Compound & Case & Method & Remark & Result \\
\hline
thermal CoSi ALD with the precursor [Co(tmeda)Cl2] pulsed before the co-reactant SiH3CH3 on the mixed Co–Si termination of CoSi(100) & doses: 10 Pa for 2 s then 100 Pa for 10 s, with 5 s purges, tmeda: tetramethylethylenediamine & a mean-field microkinetic model on rev-vdW-DF2 (worse than guessing on published processes) & this model missed its lab check; growth from the precursor alone may be false; the precursor already loosens a ligand as it lands; the model has no sink for the precursor's carbon, so any that stays limits growth; some by-products' volatility is assumed; no growth of CoSi; that may be false, as this functional puts deposition too far uphill & net per-cycle Co growth at 100 °C 0.016 atoms/nm²; net per-cycle Si growth at 100 °C 0.033 atoms/nm² \\
Co thermal ALD on Co(0001) with Co2(CO)8 as the precursor and NH3 as the co-reactant & doses: 10 Pa for 2 s then 100 Pa for 10 s, with 5 s purges & a mean-field microkinetic model on r²SCAN+rVV10//rev-vdW-DF2 (worse than guessing on published processes) & this model missed its lab check; the model has no sink for the precursor's carbon, so any that stays limits growth; unlimited, CVD-like growth from an endless supply of gas, with solid C favoured & net per-cycle Co growth at 100 °C 72 atoms/nm²; net per-cycle Co growth at 200 °C 39000 atoms/nm²; net per-cycle Co growth at 400 °C 160000 atoms/nm² \\
thermal ALD recipe for CoSi2 that doses Co(Me-amd)2, SiH4 and H2 in that order onto the Si-terminated CoSi2(111) substrate & doses: 10 Pa for 2 s then 100 Pa for 10 s then 100 Pa for 10 s, with 5 s purges, Me-amd: N,N'-dimethylacetamidinate & a mean-field microkinetic model on optB88-vdW//rev-vdW-DF2 (worse than guessing on published processes) & this model missed its lab check; growth from the precursor alone may be false; the precursor already loosens a ligand as it lands; the model has no sink for the precursor's carbon, so any that stays limits growth; self-limited growth, with solid C favoured; the amount may depend on the film's assumed reach & net per-cycle Co growth at 200 °C 14 atoms/nm²; net per-cycle Si growth at 200 °C 29 atoms/nm² \\